First-principles data

formula, symmetry, case, functional, remark, result
trigonal ordered In0.25Ga0.75N, "P3m1, No. 156", "uniaxial [0001] strain of -3%, laterally clamped", PBE+D4, -, strain energy 12.47 meV atom⁻¹; uniaxial stress (tension positive) -10.63 GPa
hexagonal SnSSe, "P63mc, No. 186", -, PBE+D3(BJ), -, D(E) averaged from about 0.2 eV below to about 0.2 eV above E_F 0.383 states/eV per atom
orthorhombic Ti2ZrHfSe8, "Pmm2, No. 25", sheared by +3.6% between the [100] and [010] axes, PET-MAD-S 1.6+D3(BJ) (machine-learned potential), -, strain energy 3.243 meV atom⁻¹; shear stress 1.171 GPa
monoclinic TiTa5C3Si3, "Cm, No. 8", -, r²SCAN, doubtful: it includes the strain energy of another functional's geometry, ΔH_f -0.45 eV atom⁻¹